| Crystal | System | Method | Remark | Binding energy to a neighbouring Hf vacancy (positive if they attract) [eV] |
|---|---|---|---|---|
| Ta substituted at the Hf position in non-crystalline Hf41Si11N48 | averaged over sites | PBEsol on r²SCAN geometries | not checked against measurements; a learned potential made the glass; sites were chosen for an easy hop of the host's atom | -0.09 |